First-principles data

[r2SCAN + SOC] InAl2P3 [Cc, monoclinic], n-type conduction: Seebeck coefficient at 600 K (doping 1e+18 per cm³) = -558 μV/K, Seebeck coefficient at 600 K (doping 1e+19 per cm³) = -363 μV/K, Seebeck coefficient at 600 K (doping 1e+20 per cm³) = -184 μV/K, Seebeck coefficient at 600 K (doping 1e+21 per cm³) = -60 μV/K